With PBEsol ΔSCF on HSE06 geometries, we obtain for an O atom (bonded to 2 Si at 1.62 to 1.63 Å with an angle of 154°; 0.8 Å into the Si from the interface) in a stack of SiO2 on Si(110) (model 2) (remark: atoms' shifts narrowly missed their lab check; one small model of the interface; includes this model's interface dipole) an O 1s binding energy shift relative to the average inside the amorphous SiO2 of -1.13 eV, an O 1s binding energy shift without final-state screening, measured from the average line inside the amorphous SiO2 of 0.07 eV and a core-hole screening contribution to the O 1s shift with respect to the average line in the interior of the amorphous SiO2 of -1.20 eV. With LAK ΔSCF on r2SCAN geometries, we obtain for an O atom (of a hydroxyl; neighbours Ga at 1.89 Å (which has 4 O), In at 2.25 Å (6 O); H at 0.984 Å; 0.98 Å from the defect) at interstitial H (charge -1; as a hydroxyl; nearest metals Ga at 2.5 Å, In at 2.7 Å, In at 2.9 Å, In at 2.9 Å and Zn at 3.0 Å) in amorphous InGaZnO4 (remark: a learned potential made the glass; it may ionize in a larger cell; metals trap two of the electrons, and in HSE06 such forms are almost never as stable as charge +1; includes a lasting rearrangement of the glass; without the cell's charged background, about 0.2 eV higher per unit of positive charge) an O 1s chemical shift in binding energy, referenced to the average of all O sites in the defect-free film of 1.25 eV. Calculations on an O atom (bonded to 1 H at 1.05 Å and 2 Si at 1.72 to 1.73 Å; bonded to the added H; 4.2 Å into the amorphous SiO2 from the interface) at interstitial H (charge +1; 4.8 Å into the amorphous SiO2 from the interface) in a stack of film of SiO2 on (001) Si0.5Ge0.5 fully strained to Si with r2SCAN ΔSCF on HSE06 geometries (remark: atoms' shifts narrowly missed their lab check; one small model of the interface; the alloy is an ordered stand-in) yield an E_B(O 1s, with defect) − E_B(O 1s, same atom without defect) of 3.10 eV. Calculations on an O atom (bonded to 2 Ga at 1.83 to 1.84 Å and 1 In at 2.25 Å; 2.9 Å from the defect's centre; 5.0 Å into the amorphous InGa3Zn2O8 from the interface) at an O vacancy (charge 0; 2.5 Å into the amorphous InGa3Zn2O8 from the interface) in a stack of amorphous HfO2 on amorphous InGa3Zn2O8 with r2SCAN ΔSCF on HSE06 geometries (remark: atoms' shifts narrowly missed their lab check; one small model of the interface) yield an E_B(O 1s, with defect) − E_B(O 1s, same atom without defect) of 0.09 eV. Calculations on an O atom (bonded to C and Hf, and to Si of the surface; O-C 1.44 Å, O-Hf 2.14 Å, O-surface Si 1.75 Å) of intact adsorbed Hf(OMe)4 on dehydrated amorphous SiO2 surface exposing strained silicon atoms and bearing 1.4 free OH groups per square nanometer (adsorption density 0.69 nm⁻²) with HSE06 ΔSCF on r2SCAN+rVV10 geometries (remark: not checked against measurements; one small patch, and a learned potential made the glass; the surface is metastable, as it has a lower form; at best metastable, as a reacted form is lower) yield an E_B(O 1s) − E_B(O 1s of O bonded to C and Hf in Hf(OMe)4 gas) of 2.55 eV. Calculations on an O atom (neighbours In at 2.06 Å (which has 5 O), In at 2.07 Å (5 O), In at 2.09 Å (5 O); 2.73 Å from the defect) at interstitial H (charge -1; as H on metal; nearest metals Zn at 1.6 Å, In at 2.3 Å, In at 2.6 Å, Ga at 3.4 Å and In at 3.6 Å) in amorphous InGaZnO_x (In/Ga/Zn molar ratio 2/2/1) with LAK ΔSCF on r2SCAN geometries (remark: not checked against measurements; a learned potential made the glass; usually not the lowest form at this charge; without the cell's charged background, about 0.2 eV higher per unit of positive charge) yield an O 1s chemical shift in binding energy, referenced to the average of all O sites in the defect-free film of -0.28 eV. With LAK ΔSCF on r2SCAN geometries, we obtain for an O atom (bonded to 5 Hf at 2.24 to 2.70 Å; 4.3 Å into the amorphous HfO2 from the electrode's outer plane) in a stack of amorphous HfO2 between TaN(001) electrodes (remark: atoms' shifts narrowly missed their lab check; one small model of the interface; the shift's zero is unsure by a few tenths of an eV) a ΔE_B(O 1s) relative to the a-HfO2 average taken 3–5.5 Å from the metal electrode of -0.07 eV. Calculations on interstitial O next to O replacing C in 4H-silicon carbide (4H polytype, charge +2, on the C site with 4 Si at 1.88 to 1.90 Å, atom: O with 3 Si at 1.80 to 1.83 Å and 1 O at 2.24 Å, part of the defect) with HSE06 ΔSCF on r2SCAN geometries (remark: such values missed their lab check) yield an O 1s binding energy minus that of oxygen substituting for carbon in charge state +2 of -0.16 eV. Calculations on an O atom (neighbours In at 2.04 Å (which has 5 O), In at 2.07 Å (5 O), In at 2.08 Å (5 O)) in amorphous InGaZnO_x (In/Ga/Zn molar ratio 3/1/2) (defect-free quenched configuration #3) with r2SCAN ΔSCF (remark: not checked against measurements; a learned potential made the glass) yield an O 1s chemical shift in binding energy, referenced to the average of all O sites in the defect-free film of -0.43 eV. Calculations on an O atom (neighbours Ga at 1.84 Å (which has 4 O), Zn at 1.90 Å (3 O), Zn at 1.93 Å (4 O); 2.49 Å from the defect) at an O vacancy holding one H (charge +1; as H on metal; the missing O was bonded to 1 Ga and 3 Zn; nearest metals Zn at 1.5 Å, Zn at 2.1 Å, Zn at 2.1 Å, Ga at 2.4 Å and Zn at 3.4 Å) in amorphous GaZnO_x (Ga/Zn = 1/5) with r2SCAN ΔSCF (remark: not checked against measurements; a learned potential made the glass; without the cell's charged background, about 0.2 eV higher per unit of positive charge) yield an O 1s chemical shift in binding energy, referenced to the average of all O sites in the defect-free film of 0.12 eV. With HSE06 ΔSCF on r2SCAN geometries, we obtain for an O-site vacancy next to F replacing O in ordered Hf0.5Zr0.5O2 (Pc) (polar orthorhombic phase, Hf and Zr in alternate (001) planes, charge +1, on the O site with 2 Hf at 2.12 to 2.24 Å and 2 Zr at 2.15 to 2.26 Å and the O site with 2 Hf at 2.04 to 2.13 Å and 1 Zr at 2.17 Å, atom: O with 2 Hf at 2.11 to 2.15 Å and 2 Zr at 2.18 to 2.23 Å, 2.7 Å from the defect) (remark: such values missed their lab check) an oxygen 1s core-electron binding energy minus its value at the same site in the defect-free lattice of 0.36 eV and an O 1s binding energy minus its site-averaged value in the defect-free lattice of 0.59 eV. Calculations on an O atom (of a hydroxyl; neighbours In at 2.14 Å (which has 6 O), In at 2.20 Å (6 O); H at 0.983 Å; 0.98 Å from the defect) at interstitial H (charge -1; as a hydroxyl; nearest metals Zn at 2.5 Å, In at 2.5 Å, In at 2.5 Å, In at 2.7 Å and Zn at 2.9 Å) in amorphous InGaZnO_x (In/Ga/Zn molar ratio 4/2/3) with LAK ΔSCF on r2SCAN geometries (remark: a learned potential made the glass; it may ionize in a larger cell; metals trap two of the electrons, and in HSE06 such forms are almost never as stable as charge +1; without the cell's charged background, about 0.2 eV higher per unit of positive charge) yield an O 1s chemical shift in binding energy, referenced to the average of all O sites in the defect-free film of 1.32 eV. Calculations on an O atom (neighbours Ga at 1.76 Å (which has 4 O), Ga at 1.81 Å (4 O); 2.56 Å from the defect) at an O vacancy holding one H (charge -1; as H on metal; the missing O was bonded to 3 Ga; nearest metals Ga at 1.5 Å, Ga at 1.7 Å, Ga at 2.2 Å, Ga at 2.9 Å and Ga at 3.4 Å) in amorphous Ga2O3 with r2SCAN ΔSCF (remark: not checked against measurements; a learned potential made the glass; metals trap two of the electrons, and in HSE06 such forms are almost never as stable as charge +1; includes a lasting rearrangement of the glass; without the cell's charged background, about 0.2 eV higher per unit of positive charge) yield an O 1s chemical shift in binding energy, referenced to the average of all O sites in the defect-free film of -0.87 eV. Calculations on an O atom (bonded to 2 Al at 1.69 to 1.72 Å with an angle of 141°; 2.5 Å from the defect's centre; 2.6 Å into the amorphous Al2O3 from the electrode's outer plane) at a Mo vacancy (0.3 Å outside the electrode's outer plane) in a stack of amorphous Al2O3 between Mo(110) electrodes with 6.2 more O per nm² with LAK ΔSCF on r2SCAN geometries (remark: atoms' shifts narrowly missed their lab check; one small model of the interface; the stack has a lower, rebuilt form) yield an E_B(O 1s, with defect) − E_B(O 1s, same atom without defect) of -0.67 eV. Calculations on an O atom (neighbours Ga at 1.89 Å (which has 4 O), In at 2.12 Å (5 O), In at 2.35 Å (7 O), In at 2.48 Å (6 O); 2.51 Å from the defect) at interstitial H (charge -1; as H on metal; nearest metals In at 1.8 Å, In at 1.9 Å, Ga at 2.8 Å, Ga at 3.2 Å and In at 3.5 Å) in amorphous In-Ga oxide (In:Ga = 3:1) with r2SCAN ΔSCF (remark: not checked against measurements; a learned potential made the glass; usually not the lowest form at this charge; without the cell's charged background, about 0.2 eV higher per unit of positive charge) yield an O 1s chemical shift in binding energy, referenced to the average of all O sites in the defect-free film of -0.13 eV. Calculations on an O atom (neighbours Ga at 1.90 Å (which has 4 O), Zn at 1.99 Å (4 O), In at 2.13 Å (6 O), In at 2.20 Å (6 O)) in amorphous InGaZnO_x (In/Ga/Zn molar ratio 1/2/1) (defect-free quenched configuration #4) with r2SCAN ΔSCF (remark: not checked against measurements; a learned potential made the glass) yield an O 1s chemical shift in binding energy, referenced to the average of all O sites in the defect-free film of 0.52 eV.